DFT results

compound & symmetry & system & theory & electron work function [eV] \\
\hline
AlSiTa(0001) surface & P3212 & thickness t = 11.2 Å & r²SCAN & 3.95 \\